DFT results

Q: What does r2SCAN meta-GGA give for Sc3MgCo8 (R3m)?
A: The μ_0M_s is 0.71 T and the spin polarisation P(EF) is -59 %.

Q: What does r2SCAN meta-GGA give for Li2GdScF8 (I-4, tetragonal)?
A: The μ_0M_s is 0.60 T.

Task: estimate the r2SCAN meta-GGA result for Ca3MgNi8 (R3m, rhombohedral).
Answer: μ_0M_s 0.12 T and spin polarisation P(EF) -38 %

Task: estimate the r2SCAN+rVV10 result for RbCeS2 (R-3m).
Answer: μ_0M_s 0.098 T

Task: estimate the r2SCAN meta-GGA result for Fe5Si (P-3m1).
Answer: μ_0M_s 2.12 T and spin polarisation P(EF) -48 %

Task: estimate the r2SCAN meta-GGA result for LiPaAsO (P4/nmm).
Answer: μ_0M_s 0.17 T and spin polarisation P(EF) 91 %

Task: estimate the r2SCAN+U result for Fr2Cu3NiF10 (P-1, triclinic).
Answer: μ_0M_s 0.046 T

Task: estimate the r2SCAN meta-GGA result for VNi9Al2 (P4/mmm, tetragonal).
Answer: μ_0M_s 0.070 T and spin polarisation P(EF) -75 %

Q: What does r2SCAN+rVV10 give for 4H(a)-TaSe2?
A: The μ_0M_s is 0.14 T and the spin polarisation P(EF) is -38 %.

Task: estimate the r2SCAN+rVV10 result for PaZrSe4 (C2/m).
Answer: μ_0M_s 0.066 T and spin polarisation P(EF) 72 %

Task: estimate the r2SCAN meta-GGA result for AcH2F6 (C2/m).
Answer: μ_0M_s 0.10 T

Task: estimate the r2SCAN meta-GGA result for YFe2GeP (I4mm, tetragonal).
Answer: μ_0M_s 0.74 T and spin polarisation P(EF) -53 %